Calculations on the reaction HCHO* → HCO* + H* on Ru(0001) precovered with 1.3 dmbd per nm² (1.59 nm² cell, dmbd: 2,3-dimethylbutadiene) with harmonic transition-state theory on RPBE//rev-vdW-DF2 yield a log10 of the forward rate constant in s⁻¹ at 200 °C of 12.8, a log10 of the forward rate constant in s⁻¹ at 300 °C of 12.9 and a log10 of the forward rate constant in s⁻¹ at 400 °C of 13.0.
With harmonic transition-state theory on RPBE//rev-vdW-DF2, we obtain for Al(C2H5)Cl(a) → Al(C2H5)(a) + Cl(a) on RuAl(110)-Al/Ru a log10 of the forward rate constant in s⁻¹ at 200 °C of 13.0, a log10 of the forward rate constant in s⁻¹ at 300 °C of 13.1, a log10 of the forward rate constant in s⁻¹ at 400 °C of 13.1 and a log10(k_rev/s⁻¹) at 300 °C, per site at unit coverages of 11.7.